Computed values

At the GGA-PBEsol level, LiFeS2 [C2/m, no. 12] (remark: not the ground state) shows a mean distance from the Fe site to its 6 nearest neighbours of 2.271 Å.

According to GGA-PBEsol, TaFePb2Si2 [C2/m] has a mean distance from the Fe site to its 6 nearest neighbours of 2.811 Å.

According to GGA-PBEsol, LiFeAs2O7 [C2] has a mean distance from the Fe site to its 6 nearest neighbours of 1.999 Å.

According to GGA-PBE, NaLiFe2O4 [P2/m] has a mean distance from the Fe site to its 6 nearest neighbours of 2.019 Å.